Computed values

Q: What does PBEsol+D3(BJ) give for Al4La4SSe (C2/m, no. 12) (remark: doubtful: it includes the strain energy of another functional's geometry)?
A: The alloy formation enthalpy from the R-3m parent compounds La2Al2Se and La2Al2S is 2.349 meV atom⁻¹.